Computed values

With DFT-r2SCAN, we obtain for Pt4NiGa (Cmmm) a cell volume per atom of 14.3 A^3/atom.
Calculations on a Nb dopant on a Ta site (Nb_{Ta}) in K4Ta3BiO12 (Im-3m) (1 in 6) with r2SCAN+D3(BJ)-ATM yield a calculated largest Eg near the Fermi energy of 1.326 eV and a calculated HOMO-LUMO gap of 1.326 eV.
Calculations on a Cl dopant on a N site (Cl_{N}) in Zr4AlN2 (Cmcm) (1 in 8) with BEEF-vdW (remark: doubtful: it includes the strain energy of another functional's geometry) yield a ΔE_sub of 2.57 eV.
With DFT-HSE06, we obtain for the (11-20) facet of Zr2TaC2N (P3m1) (4.8 Å film) a density of states N(E) averaged over approximately EF ± 0.2 eV of 0.253 states/eV per atom.
Calculations on a Li dopant on a Zn site (Li_{Zn}) in Ca2Rh3Zn (R-3m) (1 in 4) with r2SCAN+SOC yield a ΔE_sub of 0.96 eV.
Calculations on the (111) surface of CoCu2 (Fm-3m) (6.3 Å film) with DFT-PBEsol yield an avg. NN distance rNN of 2.315 Å, a height difference between the highest and lowest nuclei in the film of 3.842 Å and a minimum interatomic distance of 2.299 Å.
With r2SCAN-L, we obtain for a vanadium dopant on a Nb site in NbReS4 (P-1) (1 in 6) (remark: doubtful: the cells may differ in a second way, such as a distortion that only some of them made, so their differences needn't come from the stated change) a density of states N(E) averaged over approximately EF ± 0.4 eV of 0.336 states/eV per atom.
With DFT-PBEsol, we obtain for Pt5Pd3 (R-3m) a density of states N(E) averaged over approximately EF ± 0.4 eV of 1.582 states/eV per atom.